Calculations on Pb2NaCuS2F2 (P-4m2, #115) with SevenNet-0 (machine-learned potential) yield an atomic volume of 18.6 Å3/atom. With SOGGA, we obtain for Pb3SnS2Se2 (Pmm2) an atomic volume of 26.1 Å3/atom.